| crystal | space group | system | functional | result |
|---|---|---|---|---|
| tetragonal BaAgCuSb2 | P4/nmm | - | HSE06 | average DOS within approximately ±0.2 eV of the Fermi level 0.297 states/eV per atom |
| hexagonal BaSi2 | P6/mmm | - | SCAN | average DOS within approximately ±0.2 eV of the Fermi level 0.566 states/eV per atom; Fermi velocity averaged over the Fermi surface 5.887 10⁵ m/s |
| rhombohedral Fe4CoSi2 | R-3m | constrained to the Fe4CoGe2 lattice | r²SCAN | average DOS within approximately ±0.2 eV of the Fermi level 0.611 states/eV per atom; spin polarization P close to the Fermi level -20.57 %; max. atomic spin moment m_s 2.615 μB |
| trigonal MoPt3Si5 | P3m1 | - | PBEsol | average DOS within approximately ±0.2 eV of the Fermi level 0.508 states/eV per atom |
| HfZrN2 | P-6m2 | started as P3m1 | optB88-vdW | average DOS within approximately ±0.2 eV of the Fermi level 0.270 states/eV per atom |
| Sn2S | P63/mmc | - | PBEsol | average DOS within approximately ±0.2 eV of the Fermi level 0.371 states/eV per atom |
| tetragonal Ti4CrN4 | I4/m | - | BEEF-vdW | average DOS within approximately ±0.2 eV of the Fermi level 0.414 states/eV per atom; spin polarization P close to the Fermi level -19.41 %; max. atomic spin moment m_s 1.279 μB |
| Sn2Pb3Si3 | Amm2 | - | revTPSS | average DOS within approximately ±0.2 eV of the Fermi level 0.155 states/eV per atom |
| tetragonal BaAl4 | I4/mmm | -1.5% (001) biaxial strain | PBEsol | average DOS within approximately ±0.2 eV of the Fermi level 0.260 states/eV per atom; strain energy 3.207 meV atom⁻¹; mean in-plane stress (negative in compression) -1.553 GPa |
| Ba2CuCd4Al3 | P-4m2 | - | r²SCAN | average DOS within approximately ±0.2 eV of the Fermi level 0.430 states/eV per atom |
| CrNbF6 | P4/mmm | no spin | r²SCAN | average DOS within approximately ±0.2 eV of the Fermi level 1.266 states/eV per atom; E − E(FM start) 2914 meV per Cr atom |
| trigonal Y3PtZn2 | P-3m1 | - | r²SCAN | average DOS within approximately ±0.2 eV of the Fermi level 0.542 states/eV per atom |